compound & space group & system & theory & nuclear quadrupole splitting of Ir [mm/s] & EFG V$_{zz}$ (Ir) [×10²¹ V/m²] & iridium electric field gradient (EFG) asymmetry parameter \\
\hline
BaIr2Zn & R-3m & 193Ir Mössbauer spectrum & r2SCAN & 2.41 & 15.6 & 0.00 \\